crystal & case & method & remark & E$_{seg}$,min (from a substitutional site in bulk NiSi, negative if bound) [eV] \\
\hline
Si-site S at the (101) twin boundary in NiSi (MnP structure type) & one solute atom per 1.01 nm² & PBEsol & not checked against measurements & -0.30 \\